Simulation summary

| crystal | space group | system | theory | remark | result |
|---|---|---|---|---|---|
| (0001)-oriented Ni$_{2}$HfSi surface | P6$_{3}$/mmc | - | r2SCAN meta-GGA | on the Hf side of (0001), nearest to Hf and Ni | barrier to splitting adsorbed H2O in r2SCAN 0.16 eV; energy of H2O's fragments side by side in r2SCAN -2.75 eV; transition-state energy for splitting H2O in r2SCAN -0.939 eV |
| (010)-oriented ThGe$_{2}$ surface | Cmmm | - | r2SCAN meta-GGA | on (010), O next to Th, H to Ge and Th | barrier to splitting adsorbed H2O in r2SCAN 0.45 eV; transition-state energy for splitting H2O in r2SCAN -0.423 eV; energy of H2O's fragments side by side in r2SCAN -1.29 eV |
| (001)-oriented stannite-type Cu$_{2}$HgSnSe$_{4}$ surface | - | - | r2SCAN meta-GGA | on (001), O next to Cu, H to Se | barrier to splitting adsorbed H2O in r2SCAN 1.84 eV; barrier to splitting gaseous H2O in r2SCAN 1.48 eV; energy of H2O's fragments side by side in r2SCAN 1.37 eV; transition-state energy for splitting H2O in r2SCAN 1.484 eV |
| (001)-oriented Sc$_{2}$CoIn surface | P4/mmm | - | r2SCAN meta-GGA | on the Sc side of (001), nearest to Sc | barrier to splitting adsorbed H2O in r2SCAN 0.07 eV; transition-state energy for splitting H2O in r2SCAN -0.762 eV |
| (100)-oriented NbW$_{7}$ surface | P4/mmm | - | r2SCAN meta-GGA | on the NbW3 side of (100), O next to Nb and W, H to W | barrier to splitting adsorbed H2O in r2SCAN 0.48 eV; transition-state energy for splitting H2O in r2SCAN -0.37 eV |
| (310)-oriented spinel MnSc$_{2}$Se$_{4}$ surface | - | - | r2SCAN meta-GGA | on (310), O next to Sc, H to Sc and Se | barrier to splitting adsorbed H2O in r2SCAN 0.50 eV; transition-state energy for splitting H2O in r2SCAN -0.774 eV |
| (310)-oriented rock salt TiC surface | Fm$\bar{3}$m | - | r2SCAN meta-GGA | on (310), O next to Ti, H to C and Ti | barrier to splitting adsorbed H2O in r2SCAN 0.17 eV; transition-state energy for splitting H2O in r2SCAN -0.936 eV |
| (131)-oriented Ti$_{2}$ZnGa$_{3}$ surface | Cmmm | - | r2SCAN meta-GGA | on (131), next to Ti | barrier to splitting adsorbed H2O in r2SCAN 0.55 eV; transition-state energy for splitting H2O in r2SCAN -0.211 eV |
| (01$\bar{1}$1)-oriented Ti$_{2}$W surface | P$\bar{3}$m1 | - | r2SCAN meta-GGA | on (01−11), O next to Ti, H to Ti and W | barrier to splitting adsorbed H2O in r2SCAN 0.18 eV; transition-state energy for splitting H2O in r2SCAN -0.757 eV |
| (01$\bar{1}$2)-oriented Y$_{3}$AsS$_{2}$ surface | P$\bar{3}$m1 | - | r2SCAN meta-GGA | on (01−12), O next to Y, H to As and Y | barrier to splitting adsorbed H2O in r2SCAN 0.81 eV; transition-state energy for splitting H2O in r2SCAN -0.045 eV |
| (001)-oriented Hf$_{3}$TiC$_{4}$ surface | P4/mmm | - | r2SCAN meta-GGA | on the second side of (001), O next to Hf, H to C and Hf | barrier to splitting adsorbed H2O in r2SCAN 0.34 eV; transition-state energy for splitting H2O in r2SCAN -0.358 eV |
| GeNb3Te6 | Pnma | (010) surface | r2SCAN meta-GGA | on (010), O next to Te, H to Nb and Te | barrier to splitting adsorbed H2O in r2SCAN 2.50 eV; barrier to splitting gaseous H2O in r2SCAN 2.40 eV; energy of H2O's fragments side by side in r2SCAN 1.90 eV; transition-state energy for splitting H2O in r2SCAN 2.398 eV |